Calculated properties

formula	system	theory	remark	initial-state Ga 1s binding energy relative to the average for gallium in the defect-free film [eV]	initial-state Ga 1s core-level binding energy shift relative to the same atom in the defect-free structure [eV]
Ga₂O₃ (amorphous)	Ga atom (with a share of the trapped electrons; neighbours O at 1.87, 1.87 and 1.92 Å; nearest metal Ga at 2.33 Å; 2.49 Å from the defect) at interstitial H (charge -1; as a hydroxyl; nearest metals Ga at 2.5 Å, Ga at 2.5 Å, Ga at 2.8 Å, Ga at 2.9 Å and Ga at 3.1 Å)	r2SCAN	not checked against measurements; a learned potential made the glass; metals trap two of the electrons; without the cell's charged background, about 0.2 eV higher per unit of positive charge; with the core hole its sign may differ	-0.34	-0.51
amorphous GaZnO_x (Ga/Zn = 5/1)	Ga atom (bonded to 4 O; 2.75 Å from the defect) (the lower in shift of 2 such) at interstitial H (charge -1; as a hydroxyl; nearest metals Zn at 2.2 Å, Ga at 2.6 Å, Ga at 2.7 Å, Ga at 2.8 Å and Ga at 2.9 Å)	r2SCAN	not checked against measurements; a learned potential made the glass; metals trap two of the electrons; includes a lasting rearrangement of the glass; without the cell's charged background, about 0.2 eV higher per unit of positive charge; with the core hole its sign may differ	-0.28	-0.35
amorphous InGaO_x (In/Ga = 1/5)	Ga atom (bonded to 4 O; 3.56 Å from the defect) at an O vacancy (charge +2; the missing O was bonded to 1 In and 2 Ga; nearest metals Ga at 1.7 Å, Ga at 2.3 Å, In at 2.5 Å, Ga at 3.0 Å and Ga at 3.2 Å)	r2SCAN	not checked against measurements; a learned potential made the glass; without the cell's charged background, about 0.2 eV higher per unit of positive charge; with the core hole its sign may differ	-0.33	-0.03
amorphous In-Ga oxide (In:Ga = 1:2)	Ga atom (bonded to 5 O; 3.92 Å from the defect) at an O vacancy holding two H (charge 0; as two H on metals; the missing O was bonded to 2 In and 1 Ga; nearest metals Ga at 1.9 Å, Ga at 2.7 Å, In at 2.9 Å, Ga at 3.2 Å and In at 3.3 Å)	r2SCAN	not checked against measurements; a learned potential made the glass; with the core hole its sign may differ	0.05	-0.08
non-crystalline In–Ga–Zn oxide with [In]:[Ga]:[Zn] = 1:4:1	Ga atom (bonded to 4 O; 3.22 Å from the defect) at an O vacancy (charge +2; the missing O was bonded to 2 Ga and 1 Zn; nearest metals Ga at 2.2 Å, Zn at 2.5 Å, Ga at 2.9 Å, Ga at 3.0 Å and Ga at 3.2 Å)	r2SCAN	not checked against measurements; a learned potential made the glass; includes a lasting rearrangement of the glass; without the cell's charged background, about 0.2 eV higher per unit of positive charge; with the core hole its sign may differ	0.01	0.21